| Formula | Space group | Case | experimental value | Functional | Remark | Result |
|---|---|---|---|---|---|---|
| B1 LiCl | - | +1.6% uniaxial strain along [001], other dimensions held | unstrained LiCl (Fm-3m): band gap = 9.33 eV | GW (G₀W₀@PBE) | - | theoretical E_gap 8.95 eV |
| Zn2PBr | R3m, #160 | - | - | PBE+D3(BJ) | - | E_form -0.41 eV/atom |
| CuInSn2O6 | Pmm2, #25 | +2.4% uniaxial strain along [001] | - | HSE03 | - | highest spin moment of any atom 0.091 μ_B |
| AuScSe2 | P3m1 | - | - | PW91 | doubtful: it relaxed to a cell whose proportions differ from the given one's by over 8% | cell volume per atom 27.9 Å^3/atom |